Computed values

GeSb4Se4SnTe4 in Cm | rVV10 | average volume per atom 31 Å³ per atom
Y2TaNbO8 in C222 | PBE | average volume per atom 15 Å³ per atom